Calculated properties

4H-SiC, Pd substitutional on Si, 4H polytype, charge 0, spin 1, on the hexagonal site of Si, about Cs symmetry
functional: DFT-HSE06
remark: the ground state is unsure
total carbon spin population: 1.20 electrons
total palladium spin population: 0.59 electrons
total silicon spin population: 0.21 electrons

cubic diamond (C), substitutional Ru, charge -1, spin 1/2, about C3v symmetry
functional: DFT-HSE06
total carbon spin population: 0.68 electrons
total ruthenium spin population: 0.32 electrons